When the reaction [C8H20NSi]* + HfCl4 → Cl* + [C8H20NSi]HfCl3* at a full inhibitor layer of (tert-butyl)(dimethylamino)dimethylsilane (bound by SiMe2(tBu)(NMe2) → SiC8H20N* + ½ H2; 2.0 per nm²) on bare (110) face of tungsten (supercell area of 1.48 nm²) is calculated with r2SCAN+rVV10 (remark: an unconfirmed saddle), the Bader charge of the reacting W atom at the transition state is 0.23 e, the Bader charge of the reacting N atom at the transition state is -1.47 e, the Bader charge of the reacting Hf atom at the transition state is 2.35 e and the Bader charge of the reacting Cl atom at the transition state is -0.70 e.